Simulation summary

optB88-vdW on rev-vdW-DF2 geometries gives an ordered monolayer of the thiol C8H18S (R-SH → RS* + ½ H2, R = octyl) on W(110) (clean surface) (4.04 molecules/nm², 2 per cell) (remark: not checked against measurements; noisy by about 0.05 eV) a φ (uncoated substrate) of 5.07 eV.
r²SCAN on r²SCAN+rVV10 geometries gives a C atom (in C2H6Ga; bonded to 3 H and Ga; one of 2 alike) of reacted GaMe3 (split into C2H6Ga (on P) and CH3 (on In)) on pristine InP(110) (adsorbed at a surface density of 0.68 × 10¹⁴ per cm²) (remark: other products may be lower) a ground-state QTAIM charge of C of -0.43 e, a net Bader charge of the core-ionized carbon atom, core-hole charge included of -1.24 e and a Bader electrons gained by the adsorbate upon core-hole creation (overestimates the charge transfer) of 0.27.
rev-vdW-DF2 gives Br atom transfer from adsorbed TiBr<sub>3</sub> to the Si-terminated C54-TiSi<sub>2</sub>(111) surface, leaving TiBr<sub>2</sub>* (remark: this method puts whole depositions too far uphill) a reaction energy with each species adsorbed separately of -0.04 eV.
LAK on r²SCAN geometries gives a Zn atom (bonded to 4 O; 3.76 Å from the defect) at an O vacancy holding one H (charge -1; as H on metal; the missing O was bonded to 3 In and 1 Ga; nearest metals Ga at 2.0 Å, Ga at 2.2 Å, In at 2.3 Å, In at 2.3 Å and In at 2.9 Å) in amorphous-phase InGaZnO<sub>4</sub> (remark: such values missed their lab check; a learned potential made the glass; metals trap two of the electrons, and in HSE06 such forms are almost never as stable as charge +1; includes a lasting rearrangement of the glass) a ⁶⁷Zn quadrupole coupling C_Q (eQV_zz/h) of -11.0 MHz.
r2SCAN predicts that an O atom (bonded to 3 In and 1 Ga; 3.96 Å from the defect) at interstitial H (charge +1; as a hydroxyl; nearest metals In at 2.6 Å, In at 2.8 Å, In at 2.9 Å, In at 3.0 Å and Ga at 3.1 Å) in amorphous multicomponent oxide with In, Ga and Zn cations in a mole ratio of 2:2:1 (remark: such values missed their lab check; a learned potential made the glass) has a C_Q(¹⁷O) of 3.22 MHz and an asymmetry parameter of the nuclear quadrupole interaction of 0.55.
ωB97X-D3(BJ) gives gaseous ZrCl (name: zirconium monochloride) (remark: a ground state's spin is unsure) a q<sub>Hirshfeld</sub>(Zr) of 0.27 e, a q<sub>Hirshfeld</sub>(Cl) of -0.27 e, a Hirshfeld spin density on Zr of 2.94 and a Hirshfeld spin density on Cl of 0.06.
ωB97M-V//ωB97X-D3(BJ) predicts that the gas-phase dissociation WOBr4⁻ → WBr4 + O⁻ (remark: not checked against measurements; unsure, as CCSD(T) disagrees) has an energy change on dissociation at 0 K of 8.19 eV.
rev-vdW-DF2//r²SCAN+rVV10 predicts that the reaction MoOCl4 → MoOCl3* + Cl* on bare Ta(110) (1.23 nm² cell) (remark: not checked against measurements; other bonds change too) has a ΔE<sub>rxn</sub> (separated reactants → adsorbed products, surface annealed) of -8.72 eV.